Simulation summary

1. Sc2Pd2Ge3 (Cmcm, orthorhombic): r2SCAN+SOC (remark: doubtful: it includes the strain energy of another functional's geometry) formation energy -0.8 eV per atom
2. LaVN2 (P31, trigonal): PBEsol density of states within about 0.4 eV of the Fermi level 0.613 states/eV per atom
3. Cs2BaCd2O4 (C2/m), (010) surface, 5.9 Å film: LDA surface energy 0.7 J/m²
4. Ba2ZnO3 (C2/c), P substituting for O (site 3 of 4), 1 in 12: PBEsol substitution energy 5.1 eV
5. NiAu4Cu5 (P4/mmm), (110) surface, 7.9 Å film: r2SCAN density of states within about 0.2 eV of the Fermi level 0.393 states/eV per atom
6. Li2HgBr4 (P-42m, tetragonal), Ga(Hg), 1 out of 4: r2SCAN lattice constant a 5.935 Å, lattice constant c 5.797 Å, mean distance from the doped site to its 4 nearest neighbours 2.369 Å, change in volume per atom 0.015 %
7. Ac2NOCl (P3m1, trigonal), Br(Cl), 1 out of 9: r2SCAN substitution energy 0.5 eV
8. PtNi3Al4 (I4/mmm, tetragonal), Cd(Al), 1 out of 16: vdW-DF2 (remark: doubtful: it includes the strain energy of another functional's geometry) substitution energy 1.9 eV